Ge2 O7 Sr1 Zr1 (C2, no. 5), Cl substituting for O (site 3 of 4), 1 out of 21 | HSE06 | computed widest gap near the Fermi level 2.966 eV | computed gap between filled and empty levels 1.794 eV | net spin moment of the cell 1 μB | largest spin moment on one atom 0.149 μB
NaScAs2O7 (C2), Sn substituting for As, 10% Sn | r2SCAN | computed widest gap near the Fermi level 3.456 eV | computed gap between filled and empty levels 0.639 eV
CuAu-ordered CuInS₂ (P4̄m2, no. 115), Pt substituting for Cu, 1 out of 8 | HSE06 | computed widest gap near the Fermi level 1.569 eV | computed gap between filled and empty levels 0.000 eV; vs lab value: undoped CuInS2 (chalcopyrite, I-42d): band gap 1.5 eV
Cs3 F6 Ga1 (R3̄, no. 148), O substituting for F, 1 out of 24 | PBE0 | computed widest gap near the Fermi level 4.508 eV | computed gap between filled and empty levels 4.508 eV | net spin moment of the cell 1 μB | largest spin moment on one atom 0.840 μB
GeSe2 (Fdd2), Be substituting for Ge (site 2 of 2), 1 in 12 | HSE06 | computed widest gap near the Fermi level 2.196 eV | computed gap between filled and empty levels 2.196 eV; vs lab value: undoped GeSe2 (amorphous): optical gap 2.2 eV (optical absorption)
Cr1 Cu2 Se4 (I4̄2m, no. 121), neutral Cu vacancy defect, 35-site supercell | r2SCAN | computed widest gap near the Fermi level 0.207 eV | computed gap between filled and empty levels 0.000 eV
Ca1 Ge2 O5 (P1̄, no. 2), Hf substituting for Ca, 1 out of 4 | DD-RSH-CAM+SOC | computed widest gap near the Fermi level 4.332 eV | computed gap between filled and empty levels 4.332 eV
Mg1 O2 Zn1 (P6₃mc, no. 186), neutral Cu interstitial, 32-site supercell | HSE06 | computed widest gap near the Fermi level 2.792 eV | computed gap between filled and empty levels 0.000 eV; vs lab value: Mg0.5Zn0.5O (alloy): band gap 4.5 eV (film)
B2 F2 O3 Pb1 (P31m, no. 157) | r²SCAN50 | computed widest gap near the Fermi level 9.913 eV | computed gap between filled and empty levels 9.913 eV
Br4 Cl2 Rb2 Te1 (I4/m, no. 87), S substituting for Te, 1 out of 4 | HSE06 | computed widest gap near the Fermi level 2.393 eV | computed gap between filled and empty levels 2.393 eV
CdHg3STe3 (R3m), Cu substituting for Cd, 1 in 4 | HSE06 | computed widest gap near the Fermi level 0.244 eV | computed gap between filled and empty levels 0.000 eV
Cu1 Ga2 Li1 Se4 (I4̄2m, no. 121), Zn substituting for Ga, 1 out of 10 | HSE06 | computed widest gap near the Fermi level 1.647 eV | computed gap between filled and empty levels 0.000 eV